DFT results

Compound & Space group & lab value & Method & Result \\
\hline
tetragonal In₂SbP & P4̄m2, no. 115 & - & r2SCAN+D3(BJ)-ATM & elastic stiffness coefficient c44 33.47 GPa; Poisson's ratio (Voigt–Reuss–Hill average) 0.293; empirical Vickers hardness estimate 4.061 GPa; polycrystalline P-wave velocity 4.155 km s⁻¹; vt (polycrystal) 2.249 km s⁻¹; θD^el 240.9 K \\
face-centered cubic Ir & - & C44 256 GPa (single crystal, 300 K) & DFT-PBE & elastic stiffness coefficient c44 262.3 GPa \\
Na2TiWO6 & R3 & - & PET-OMAD-S (machine-learned potential) & elastic stiffness coefficient c44 35.15 GPa; Poisson's ratio (Voigt–Reuss–Hill average) 0.318; polycrystalline P-wave velocity 5.746 km s⁻¹; vt (polycrystal) 2.969 km s⁻¹; θD^el 441.5 K \\
WTeO6 & P4/mmm & - & PET-OMat-S (machine-learned potential) & elastic stiffness coefficient c44 76.53 GPa \\
RuCoNiSi6 & P3m1 & - & SevenNet-l3i5 (machine-learned potential) & elastic stiffness coefficient c44 34.09 GPa; Poisson's ratio (Voigt–Reuss–Hill average) 0.437; polycrystalline P-wave velocity 6.101 km s⁻¹; vt (polycrystal) 2.046 km s⁻¹; θD^el 289.9 K \\
CoRuNi & P3m1 & - & MACE-MPA-0 (machine-learned potential) & elastic stiffness coefficient c44 113.4 GPa; highest Γ-point phonon frequency of the simulation cell 239.8 cm-1; Poisson's ratio (Voigt–Reuss–Hill average) 0.269; polycrystalline P-wave velocity 6.300 km s⁻¹; vt (polycrystal) 3.541 km s⁻¹; θD^el 509.6 K \\
trigonal GeSi₅ & P3m1, no. 156 & - & PET-OMAD-S (machine-learned potential) & elastic stiffness coefficient c44 43.69 GPa \\
trigonal CuAlTe₂ & P3m1, no. 156 & CuAlTe2 (chalcopyrite, I-42d): Debye temperature 303 K & PET-MAD-S 1.6+D3(BJ) (machine-learned potential) & elastic stiffness coefficient c44 15.73 GPa; Poisson's ratio (Voigt–Reuss–Hill average) 0.324; polycrystalline P-wave velocity 3.909 km s⁻¹; vt (polycrystal) 1.995 km s⁻¹; θD^el 221.6 K \\